DFT results

| crystal | space group | system | theory | formation energy per atom [eV per atom] |
|---|---|---|---|---|
| MgGaAlO4 | P4_122, #91 | - | HSE06 | -2.69 |
| NiZrTe2 | Cmce | - | r²SCAN+rVV10 | -0.80 |
| Pb15ZnTe16 | Im-3m, #229 | - | HSEsol | -0.42 |
| TiFe6Ge6 | P6/mmm | - | r2SCAN | -0.15 |
| Ir3Si5 | P2_1/c, #14 | - | HSE06 | -0.78 |
| Ca12ThTi11(BO3)24 | P-1, #2 | - | r2SCAN | -3.06 |
| Ti8SiO3(CO3)15 | P1, #1 | - | r²SCANh | -2.04 |
| La6MgCo2 | Immm, #71 | - | r2SCAN | -0.04 |
| Cr2Rh3 | I4/mmm, #139 | - | r2SCAN | -0.13 |
| Pb15YbSe16 | Im-3m, #229 | without spin polarization | r²SCAN+rVV10 | -0.77 |
| ordered CdGe0.5Si0.5P2 | I-4, #82 | - | HSE06 | -0.22 |
| In4Se3S2 | C2/m, #12 | - | r²SCAN+rVV10 | -0.63 |
| Ag5Au2 | C2/c | - | r2SCAN | -0.05 |
| Nb2Co12P7 | P-6, #174 | - | r2SCAN | -0.59 |
| Co3Sn7 | Im-3m, #229 | - | r2SCAN | 0.13 |
| defect chalcopyrite HgGa2Te4 | I-4 | - | r2SCAN | -0.37 |
| La16Ni7FeIr8O48 | P-1, #2 | - | r²SCAN+U | -2.50 |
| La4Cu3O4S4 | I-42m | - | r2SCAN | -2.39 |
| Fe7Ti3O15 | R-3, #148 | - | r2SCAN | -2.20 |
| MgSnAsP | Cc, #9 | - | r2SCAN | -0.41 |
| GdTl | P4/mmm | - | r2SCAN | -0.48 |
| BaSnAs2 | I4/mcm, #140 | - | r²SCAN+rVV10 | -0.80 |
| defect chalcopyrite CdGa2Te4 | I-4 | - | r2SCAN | -0.47 |
| Sm2Cu2Tl | Cmmm | - | r2SCAN | -0.35 |